First-principles data

According to r2SCAN+U+rVV10, rhombohedral TiGeO3 [R-3, No. 148] has a density ρ of 4.05 g/cm^3 and an energy relative to competing phases of 119 meV/atom.
According to r2SCAN+U, MnFe6In4TiO18 [P21212] has a density ρ of 5.68 g/cm^3 and an energy relative to competing phases of 42 meV/atom.
At the r2SCAN+rVV10 level, triclinic C16TeS2 [P-1, No. 2] shows a density ρ of 2.62 g/cm^3, an energy relative to competing phases of 29 meV/atom, a cohesive energy per atom of 6.92 eV/atom and a D(E_F) of 0.00 per eV per atom.
At the r2SCAN+rVV10 level, monoclinic CuHfSnO5 [P21/c, No. 14] shows a density ρ of 8.20 g/cm^3, an energy relative to competing phases of 64 meV/atom and a cohesive energy per atom of 5.88 eV/atom.